Simulation summary

Q: What does r2SCAN+U give for ilmenite-type MnSnO3?
A: The mass per unit volume is 6.08 g/cm³ and the ΔE vs. competing phases is 1 meV per atom.

Task: estimate the DFT-r2SCAN result for V7Ge (Pm-3).
Answer: mass per unit volume 6.69 g/cm³, ΔE vs. competing phases -13 meV per atom, atomisation energy per atom 4.78 eV/atom and density of states at the Fermi level 0.88 per eV per atom

Q: What does DFT-r2SCAN give for a CaPtGe2(100) slab (Immm)?
A: The surface energy is 1.03 J/m².

Task: estimate the revTPSS result for Th2TiAl3 (R-3m).
Answer: formation energy from the elements -0.38 eV/atom

Q: What does r2SCAN+rVV10 give for Ba4P2O (I4/mmm)?
A: The elastic shear modulus is 24 GPa and the modulus of elasticity in tension is 62 GPa.

Q: What does DFT-HSE06 give for Bi6TiO8(PO4)2 (C2)?
A: The theoretical direct gap E_g^dir is 4.18 eV, the mass per unit volume is 7.66 g/cm³ and the ΔE vs. competing phases is -12 meV per atom.

Task: estimate the r2SCAN+U result for Li4Mo3O8 (C2).
Answer: total magnetic moment per atom 0.00 μB/atom

Q: What does DFT-r2SCAN give for Sc2Ni3Ge4 (Cmce)?
A: The mass per unit volume is 7.00 g/cm³, the ΔE vs. competing phases is 40 meV per atom, the atomisation energy per atom is 4.77 eV/atom and the density of states at the Fermi level is 0.52 per eV per atom.